DFT results

A silver dopant on a zinc site in wurtzite ZnO (charge +1, spin 1, about Cs symmetry, nucleus: Zn with 4 O at 1.95 to 2.02 Å, 3.42 Å from the atom with the most spin, mean of 3 alike) was studied in r2SCAN on HSE06 geometries, where its quadrupole coupling eQVzz/h of ⁶⁷Zn equals 10.1 MHz and its net spin on the atom (in its Voronoi cell) equals 0.007 electrons.